DFT results

- Cu2GaAlO4 (P-3m1): WC theoretical direct band gap 2.122 eV